First-principles data

Crystal & System & Method & Remark & Result \\
\hline
free-standing (111) slab of polar orthorhombic (Pca21) HfO$_2$ with 5 cation layers & polar axis along c, 2 H$_2$O adsorbed on each surface per 45 Å² cell & one-shot HSE06 on r2SCAN+rVV10 orbitals and geometries & not checked against measurements; sensitive to the arrangement of H; the k-mesh can miss a band edge & ionization energy at the positive polar face 6.32 eV; VBM depth below the vacuum level of the negative polar face 7.96 eV; electron affinity (EA) on the face with positive polarisation charge 1.43 eV; electron affinity of the negative polar surface 3.07 eV; calculated E$_g$ (counting any surface states) 4.89 eV \\
free-standing (010) slab of polar orthorhombic (Pca21) ZrO$_2$ with 6 cation layers & polar c axis, 1 O adsorbed as peroxide per 27 Å² cell on each surface & r2SCAN+rVV10 & not checked against measurements; the k-mesh can miss a band edge & energy from the valence band maximum to the vacuum level (average of both surfaces) 7.15 eV; χ (mean of both faces) 3.40 eV; calculated E$_g$ (counting any surface states) 3.76 eV \\
freestanding (110)-oriented tetragonal Hf$_{0.5}$Zr$_{0.5}$O$_2$ (P42/nmc) thin film with a thickness of 6 cation layers & indexed using lattice parameters 3.6, 3.6 and 5.2 Å, alternating planes of hafnium and zirconium, uptake of 2 HF per 26 Å² cell on each face & one-shot HSE06 on r2SCAN+rVV10 orbitals and geometries & not checked against measurements; it may have no barrier to the lower form; sensitive to the arrangement of H; only metastable; the k-mesh can miss a band edge & energy from the valence band maximum to the vacuum level (average of both surfaces) 8.25 eV; χ (mean of both faces) 2.04 eV; calculated E$_g$ (counting any surface states) 6.21 eV \\